First-principles data

Si₀.₅Ge₀.₅(100) surface with OH on the Si atom and H on the Ge atom of every dimer, on alternating sides of the dimer row, etch step (*Ge)2(*GeH)Si(OH) + HCl(g) → (*Ge)2SiCl(OH) + *GeH2 (HCl breaking the Si-Ge dimer bond), at the silicon atom that originally has one 1.66 Å Si-O bond and 2.39, 2.39 and 2.46 Å Si-Ge bonds, losing the 2.46 Å bond, 1.22 nm² per cell by r2SCAN+rVV10 (remark: one random arrangement of the alloy) => zero-point energy term in the adsorption energy of the pre-reaction complex 0.07 eV, zero-point term in the energy of reaction, referenced to the separated reactants 0.07 eV
(101̄0)-oriented AlN functionalized with a single NH₂ at every surface Al site and a single H at every surface N site, reaction N-H* + SiH2(NEt2)2 → N-SiH2(NEt2)* + HNEt2 (first ligand exchange), 0.93 nm² surface cell by r2SCAN+rVV10 => ZPE(adsorbed pre-reaction complex) − ZPE(separated reactants) 0.00 eV, zero-point contribution to the reaction energy, with reactants and products each at infinite separation 0.00 eV
SrF2(111), ligand transfer F* + Sn(acac)2 → acac* + SnF(acac), which hands acac to a top Sr atom (originally bonded to 7 F), 1.29 nm² cell by r2SCAN+rVV10 => zero-point energy change upon adsorption prior to reaction 0 eV, zero-point contribution to the reaction energy with reactants and products both at infinite separation -0.01 eV
α-cristobalite SiO₂(101) with a single-silanol density of 4.9 nm⁻², reaction O-SiH2(NHtBu)* + HCOOH → O-SiH2(O2CH)* + tBuNH2 (co-reactant's ligand exchange; following O-H* + SiH2(NHtBu)2 → O-SiH2(NHtBu)* + tBuNH2; the grafted Si is bonded to one O of the surface), 1.63 nm² surface cell by r2SCAN+rVV10 => ZPE(adsorbed pre-reaction complex) − ZPE(separated reactants) 0.04 eV, zero-point contribution to the reaction energy, with reactants and products each at infinite separation 0.03 eV
Si(111) surface with each topmost Si atom bonded to one H atom, etch step (*Si)2SiBr2 + HBr(g) → (*Si)SiBr3 + *SiH (HBr breaking the Si-Si back bond; once the site has reacted with 1 HBr), 1.15 nm² supercell by r2SCAN+rVV10 => zero-point energy term in the adsorption energy of the pre-reaction complex 0.03 eV
bare Al(111), reaction ZnEt2 → ZnEt* + Et* (dissociative adsorption), 1.10 nm² cell by r2SCAN+rVV10 => ZPE shift of the initial-state adsorption energy (before reaction) -0.01 eV, change in the product's energy relative to the separated reactants on including ZPE 0.00 eV
bare GaAs(110) slab, etch step *GaBr + HBr(g) → *GaBr-Br + H (on 1 As), where Br is shared with Ga (HBr splitting its H-Br bond; once the site has reacted with 1 HBr), 1.35 nm² supercell by r2SCAN+rVV10 => zero-point energy term in the adsorption energy of the pre-reaction complex 0.02 eV, zero-point term in the energy of reaction, referenced to the separated reactants 0.07 eV
InF₃ (011̄2), ligand transfer F* + AlCl(CH3)2 → CH3* + AlFCl(CH3), which hands CH3 to a top In atom (originally bonded to 6 F; already with 2 CH3 in place of as many F), surface unit cell of 1.17 nm² by r2SCAN+rVV10 => zero-point energy change upon adsorption prior to reaction 0.05 eV
TiN(111), with a full layer of NH in the places of the next N, reaction N-H* + Hf(NEtMe)4 → N-Hf(NEtMe)3* + HNEtMe (first ligand exchange), 0.93 nm² cell by r2SCAN+rVV10 => ZPE shift of the initial-state adsorption energy (before reaction) 0.00 eV, ΔE_ZPE of the overall reaction, from separated reactants to separated products 0.05 eV
LiF (100), ligand transfer F* + PCl3 → Cl* + PFCl2, which hands Cl to a top Li atom (originally bonded to 5 F), surface unit cell of 1.18 nm² by r2SCAN+rVV10 => zero-point energy change upon adsorption prior to reaction 0 eV
Ru(0001) at zero adsorbate coverage, etch step CHF3(g) → CHF2 (on 2 Ru) + F (on 1 Ru) (CHF3 breaking its C-F bond), surface unit cell of 1.01 nm² by r2SCAN+rVV10 => zero-point energy change upon adsorption prior to reaction 0.01 eV, zero-point correction to ΔEr, infinitely separated reactants to product -0.07 eV
otherwise bare InN(101̄0), reaction Ga(C2H5)3(g) + NH2* → NH(Ga(C2H5)2)* + C2H6(g) (exchange with a surface group; the two bonds swap partners) at a surface In atom, neighbouring N capped by H, 1.61 nm² simulation cell by r2SCAN+rVV10 (remark: the surface rearranged as it relaxed) => ZPE shift of the initial-state adsorption energy (before reaction) 0.03 eV